RaAtBr in Pnma; r2SCAN+rVV10; abs(C_Q) for Br: 21.2 MHz; position of the highest-frequency peak in the bromine NQR spectrum: 10.6 MHz